Calculated properties

| formula | system | method | remark | result |
|---|---|---|---|---|
| bare copper(111) | bis(ethylcyclopentadienyl)ruthenium adsorbed on a full inhibitor layer of acetic acid (bound by AcOH → C2H3O2* + ½ H2; 6.7 per nm²), less one molecule per cell,, 1.48 nm² supercell, gas pressure 10 Pa | transition-state theory on optB88-vdW//r²SCAN+rVV10 | not checked against measurements; with estimated vibrations | log10(equilibrium coverage) of the molecularly adsorbed species at 250 °C, as a fraction of sites and with reactions neglected -6.7 |
| amorphous Al2O3 with 7.2 OH per 100 Å² of surface | WCl5 adsorbed on a full inhibitor layer of bis(dimethylamino)dimethylsilane (bound by SiMe2(NMe2)2 + H* → SiC4H12N* + C2H7N; 1.8 per nm²), less one molecule per cell,, 1.11 nm² supercell, gas pressure 10 Pa | transition-state theory on optB88-vdW//r²SCAN+rVV10 | not checked against measurements; one patch of a glass that a learned potential made; the slab has a lower form; with estimated vibrations | log10(equilibrium coverage) of the molecularly adsorbed species at 400 °C, as a fraction of sites and with reactions neglected -1.0 |
| amorphous Si3N4 with 4.3 NH2 and 4.3 NH per nm², carrying the product of N-H* + Ru(C6H6)(chd) → N-Ru(C6H6)(chd·H)* | H2 adsorbed, 1.16 nm² supercell, gas pressure 10 Pa | transition-state theory on HSE06-D3(BJ)//r²SCAN+rVV10 | not checked against measurements; one patch of a glass that a learned potential made; the precursor's own reaction is doubtful; the slab has a lower form | log10(equilibrium coverage) of the molecularly adsorbed species at 250 °C, as a fraction of sites and with reactions neglected -7.2 |
| amorphous TiO2 with 4.1 OH per 100 Å² of surface | tetrakis(dimethylamido)hafnium adsorbed on a full inhibitor layer of pyridine (bound by pyridine + H* → C5H6N*; 1.4 per nm²), 1.46 nm² supercell, gas pressure 10 Pa | transition-state theory on optB88-vdW//r²SCAN+rVV10 | not checked against measurements; one patch of a glass that a learned potential made; the reference layer relaxed to a lower form; with estimated vibrations | log10(equilibrium coverage) of the molecularly adsorbed species at 250 °C, as a fraction of sites and with reactions neglected -1.3 |